Computed values

1. cubic Ti3VIr2O [Fd-3m]: r²SCAN magnetic moment per atom 0.00 μB per atom
2. tetragonal Pt2RhO6 [P4_2/mnm]: r²SCAN magnetic moment per atom 0.00 μB per atom
3. SmNbO4 [C2/c]: r²SCAN (remark: 4f moments left out) magnetic moment per atom 0.00 μB per atom
4. monoclinic AgSbSiO5 [C2/c]: r²SCAN magnetic moment per atom 0.00 μB per atom
5. LiBaMgAlSiN4 [I-4]: r²SCAN magnetic moment per atom 0.00 μB per atom
6. trigonal Hf2Zr2HgC3Bi2 [P-3m1]: r²SCAN magnetic moment per atom 0.00 μB per atom
7. monoclinic Sr3TeS2 [C2/m]: r2SCAN+rVV10 magnetic moment per atom 0.00 μB per atom
8. orthorhombic CaY3ZnInSe8 [Pmc2_1]: r2SCAN+rVV10 magnetic moment per atom 0.00 μB per atom
9. monoclinic Rb3Ca2TaO6 [C2/m]: r²SCAN magnetic moment per atom 0.00 μB per atom
10. rhombohedral Pb2Zr4N3 [R-3m]: r2SCANh magnetic moment per atom 0.00 μB per atom
11. orthorhombic RbCuZrTeSe2 [Cmcm]: r2SCAN+rVV10 magnetic moment per atom 0.00 μB per atom
12. CuPt-type Ga2SbAs: r2SCAN+rVV10 magnetic moment per atom 0.00 μB per atom
13. cubic Ni6IrIn [Fm-3m]: r²SCAN magnetic moment per atom 0.43 μB per atom
14. monoclinic MnIn15Te7Se16Br [Cm]: r2SCAN+rVV10 (remark: the magnetic order is undecided) magnetic moment per atom 0.12 μB per atom
15. triclinic Li2UW2O10 [P-1]: r²SCAN magnetic moment per atom 0.00 μB per atom
16. La4CdGa3 [Cm]: r²SCAN magnetic moment per atom 0.00 μB per atom